First-principles data

Crystal; Space group; Functional; Remark; Result
orthorhombic Sn5ZnO6; #25; PBE+D3(BJ); -; calculated E_gap 0.25 eV
Ga2Al4NAs5; P3m1; DFT-PBE; doubtful: it includes the strain energy of another functional's geometry; formation energy per atom -0.34 eV/atom